DFT results

When the reaction Ga-O + HF → Ga-F + H-O of one molecule with one Ga-O bond in non-crystalline Ga2O3 (product state at one 1.84 Å bond chosen for a low-energy transition state, attacked Ga bonded to 4 O, leaving O bonded to 3 Ga at 94° and 118° to that bond) is calculated with r2SCAN+rVV10 (remark: a learned potential made the glass; other bonds change too; the attacked bond doesn't fully break), the d(Ga–O) between the attacked and leaving atoms is 1.95 Å, the r(Ga_attacked–F_molecule) is 1.85 Å, the d(F_molecule–H_transferred) is 2.49 Å and the separation between the departing oxygen and the hydrogen being transferred is 0.99 Å.